orthorhombic carbon disulfide (CS₂) (space group Cmce), under 2 GPa pressure / mBJ (remark: doubtful) / direction-averaged hole mass mh (harmonic mean): 1.232 m_0
RbTlIn2Cl4 (space group P2/m) / HSE12 (remark: doubtful) / direction-averaged hole mass mh (harmonic mean): 0.384 m_0